Calculated properties

According to GGA-PBEsol, Rb2Li2ZrS4 (space group C222) (remark: without LO-TO splitting) has a highest optical phonon frequency at Γ of 466 cm-1. According to r²SCAN, rhenium cobalt silicide (ReCo2Si) (space group Fm-3m) (remark: doubtful; without LO-TO splitting) has a highest optical phonon frequency at Γ of 280 cm-1. At the PET-OMAD-S (machine-learned potential) level, the La-Y-Sc-Ga compound La2YScGa4 (space group P4/mmm) (remark: without LO-TO splitting) shows a highest optical phonon frequency at Γ of 205 cm-1. At the PET-MAD-S 1.6 (machine-learned potential) level, the Ag-Cu-Bi compound AgCuBi (space group I4/mmm) (remark: without LO-TO splitting) shows a highest optical phonon frequency at Γ of 166 cm-1. According to PET-MAD-S 1.6 (machine-learned potential), zirconium tantalum gallium carbide (ZrTaGaC) (space group P-3m1) (remark: without LO-TO splitting) has a highest optical phonon frequency at Γ of 601 cm-1. According to GGA-PBEsol, the Ti-Ir compound Ti5Ir (space group Cmmm) (remark: without LO-TO splitting) has a highest optical phonon frequency at Γ of 269 cm-1. At the GGA-PBEsol level, Rb2ZrClBr5 (space group I4mm) (remark: without LO-TO splitting) shows a highest optical phonon frequency at Γ of 303 cm-1. According to MACE-MPA-0 (machine-learned potential), CuIn2S4 (space group I-4) (remark: without LO-TO splitting) has a highest optical phonon frequency at Γ of 284 cm-1.